Calculated properties

SCAN gives KNa4CuO2Se in P4/mmm (remark: doubtful: it includes the strain energy of another functional's geometry) a formation energy of -1.3 eV per atom.

DFT-HSE06 predicts that CoNi<sub>7</sub> in Fm-3m (remark: doubtful) has an aggregate compressional wave velocity V<sub>P</sub> of 5.262 km/s, a transverse wave speed c<sub>T</sub> in a polycrystalline solid of 3.153 km/s and a θ<sub>D</sub>^el of 467.7 K.

DFT-r2SCAN gives HfRuRhAl in F-43m a K<sub>0</sub> of 217 GPa.

r2SCAN+SOC predicts that HfTa<sub>3</sub>Si<sub>2</sub> in Fmm2 has a D(E) averaged from about 0.2 eV below to about 0.2 eV above E<sub>F</sub> of 0.529 states/eV per atom.